Calculated properties

When a Ga atom (neighbours O at 1.82, 1.86 and 1.90 Å; H at 1.60 Å; nearest metal In at 3.17 Å; 1.6 Å from the defect) at an O vacancy holding one H (charge 0; as H on metal; the missing O was bonded to 1 In, 1 Ga and 1 Zn; nearest metals Ga at 1.8 Å, In at 2.0 Å, Zn at 2.5 Å, Zn at 2.8 Å and Ga at 3.6 Å) in non-crystalline InGaZnO4 is calculated with LAK on r²SCAN geometries (remark: a learned potential made the glass; it may ionize in a larger cell; this form is never the stable one in HSE06), the net s spin on the atom (in its PAW sphere) is -0.006 electrons, the net p spin on the atom (in its PAW sphere) is 0.000 electrons and the net d spin on the atom (in its PAW sphere) is 0.011 electrons.